When the O_C–H complex near the interface between SiO2 and the polar faces of 4H-SiC (4.2 Å deep in 4H-SiC, interface 1, Si-face (0001) 4H-SiC/SiO2) is calculated with HSE06 (remark: one site in one model), the net spin polarization N↑ − N↓ in charge state +3 is 0.00 μB.
We ran HSE06 on an O vacancy with 2 H atoms added near the interface between SiO2 and the polar faces of Al0.25Ga0.75N (1.0 Å inside a-SiO2, from interface 1, the metal face (0001) of Al0.25Ga0.75N against SiO2) (remark: one site in one model; the passivant doesn't stay bonded at the defect) and found that its net spin polarization N↑ − N↓ in charge state +4 is 0.00 μB.
We ran HSE06 on V_As near the Al2O3/As-terminated In0.5Ga0.5As(001) interface (1.1 Å into the In0.5Ga0.5As from interface 1, the upper As-terminated (001) face of In0.5Ga0.5As against Al2O3, at a site bonded to 1 Al + 1 Ga + 1 In) (remark: one site in one model; a charge may be bound only by the small cell) and found that its net spin polarization N↑ − N↓ in charge state 0 is 1 μB, its smallest Ga-In spacing across the vacancy for defect charge 0 is 2.98 Å and its Hirshfeld spin on the main spin-bearing atom, In, q = 0 is 0.15 μB.
We ran HSE06 on monolayer phosphorene (free-standing) containing Ni_P (remark: such sites, shapes and spins missed their lab check) and found that its total spin moment, charge state +1 is 0.0 μB, its d(Ni–P) to the nearest neighbour at q = +1 is 2.11 Å, its Bader partial charge on the Ni atom, cell charge +1 is 0.15 e, its total spin moment, charge state 0 is 1 μB, its d(Ni–P) to the nearest neighbour at q = 0 is 2.20 Å and its Bader partial charge on the Ni atom, cell charge 0 is 0.33 e.
We ran HSE06 on interstitial oxygen near the interface between amorphous HfO2 and the underlying amorphous InGa3Zn2O8 (1.1 Å into amorphous InGa3Zn2O8 from interface 1, bonded to 1 Hf + 1 O at charge +2 and to 1 Ga + 1 Hf + 1 In at charge -2) (remark: one site in one model) and found that its net spin polarization N↑ − N↓ in charge state -1 is 1 μB, its nearest-neighbor distance of the O atom, to Hf, charge state -1 is 2.085 Å, its partial charge of the oxygen atom from intrinsic atomic orbitals, charge state -1 is -0.48 e and its Hirshfeld spin on the main spin-bearing atom, O, q = -1 is 0.80 μB.
We ran HSE06 on H_i near the Al2O3/Al0.25Ga0.75N(0001) interface (depth 2.1 Å in amorphous Al2O3 from interface 2 (N-polar (000-1) Al0.25Ga0.75N/a-Al2O3), q = +1: bonded to 1 O, q = -1: bonded to 2 Al) (remark: one site in one model) and found that its net spin polarization N↑ − N↓ in charge state 0 is 1 μB, its partial charge of the hydrogen atom from intrinsic atomic orbitals, charge state 0 is 0.05 e and its Hirshfeld spin on the main spin-bearing atom, H, q = 0 is 0.49 μB.
We ran HSE06 on O vacancy with added H near the amorphous La2O3/amorphous SiO2 interface (at a depth of 3.1 Å in amorphous La2O3 from interface 1) (remark: one site in one model; the passivant doesn't stay bonded at the defect) and found that its net spin polarization N↑ − N↓ in charge state +3 is 0.00 μB, its nearest-neighbor distance of the H atom, to O, charge state +3 is 0.988 Å and its partial charge of the hydrogen atom from intrinsic atomic orbitals, charge state +3 is 0.34 e.
When O vacancy close to the Ge(001)/Al2O3 interface (depth 6.0 Å in a-Al2O3 from interface 1, top Ge(001) face/Al2O3, site bound to 3 Al) is calculated with HSE06 (remark: one site in one model), the net spin polarization N↑ − N↓ in charge state 0 is 0.00 μB and the minimum aluminum–aluminum separation across the vacancy in the 0 charge state is 2.69 Å.
When Al on In's site near the interface of amorphous Al2O3 on amorphous In3GaZn2O8 (0.1 Å into the amorphous Al2O3 from interface 1, at a site bonded to 5 O) is calculated with HSE06 (remark: one site in one model), the net spin polarization N↑ − N↓ in charge state +2 is 0.00 μB, the nearest-neighbor distance of the Al atom, to O, charge state +2 is 1.758 Å and the partial charge of the aluminum atom from intrinsic atomic orbitals, charge state +2 is 1.33 e.
We ran HSE06 on a near-interface Si DB (three Si back bonds) with extra O in HfSiO4/Si(001) (0.6 Å from the bottom HfSiO4/Si(001) interface (interface 2), on the Si side) (remark: one site in one model; the defect moves or rebonds away from this site) and found that its net spin polarization N↑ − N↓ in charge state 0 is 1 μB, its nearest-neighbor distance of the O atom, to Si, charge state 0 is 1.554 Å, its partial charge of the oxygen atom from intrinsic atomic orbitals, charge state 0 is -0.79 e and its Hirshfeld spin on the main spin-bearing atom, O, q = 0 is 0.30 μB.
We ran HSE06 on interstitial chlorine near the interface between amorphous Al2O3 and the underlying amorphous InGaZnO4 (0.9 Å deep in a-InGaZnO4 from interface 1, coordination 1 Ga + 1 Zn (q = +1), 1 Ga + 1 Zn (q = -1)) (remark: one site in one model; the defect moves or rebonds away from this site) and found that its net spin polarization N↑ − N↓ in charge state 0 is 1 μB, its nearest-neighbor distance of the Cl atom, to Ga, charge state 0 is 2.167 Å, its partial charge of the chlorine atom from intrinsic atomic orbitals, charge state 0 is -0.22 e and its Hirshfeld spin on the main spin-bearing atom, O, q = 0 is 0.68 μB.
When N at the Si site with added H near the SiO2/Si(001) interface, interface structure 2 (at a depth of 0.8 Å in amorphous SiO2 from interface 1) is calculated with HSE06 (remark: one site in one model), the net spin polarization N↑ − N↓ in charge state -1 is 1 μB and the Hirshfeld spin on the main spin-bearing atom, N, q = -1 is 0.65 μB.
We ran HSE06 on an O vacancy with added N near the interface of amorphous ZrO2 on amorphous SiO2 (1.2 Å into the amorphous ZrO2 from interface 1) (remark: one site in one model; the defect moves or rebonds away from this site) and found that its net spin polarization N↑ − N↓ in charge state +5 is 0.00 μB, its nearest-neighbor distance of the N atom, to O, charge state +5 is 1.225 Å and its partial charge of the nitrogen atom from intrinsic atomic orbitals, charge state +5 is 0.32 e.
When interstitial H near the interface of orthorhombic Hf0.5Zr0.5O2(100) on amorphous Al2O3 (3.6 Å into the amorphous Al2O3 from interface 1, bonded to 1 O at charge +1, bonded to 2 Al at charge -1) is calculated with HSE06 (remark: one site in one model), the net spin polarization N↑ − N↓ in charge state -1 is 0.00 μB, the nearest-neighbor distance of the H atom, to Al, charge state -1 is 1.580 Å and the partial charge of the hydrogen atom from intrinsic atomic orbitals, charge state -1 is -0.29 e.
We ran HSE06 on Zn on Hf's site near the interface of amorphous HfO2 on amorphous InGaZn4O7 (1.0 Å into the amorphous HfO2 from interface 2, at a site bonded to 7 O) (remark: one site in one model) and found that its net spin polarization N↑ − N↓ in charge state +1 is 1 μB, its nearest-neighbor distance of the Zn atom, to O, charge state +1 is 1.992 Å, its partial charge of the zinc atom from intrinsic atomic orbitals, charge state +1 is 1.51 e and its Hirshfeld spin on the main spin-bearing atom, O, q = +1 is 0.45 μB.
We ran HSE06+D3(BJ) on an O vacancy near the interface of a-HfO2 on ML WS2 (site in the amorphous HfO2 film, 2.2 Å off interface 2, CN = 3 (Hf)) (remark: one site in one model) and found that its net spin polarization N↑ − N↓ in charge state +2 is 0.00 μB and its minimum hafnium–hafnium separation across the vacancy in the +2 charge state is 3.32 Å.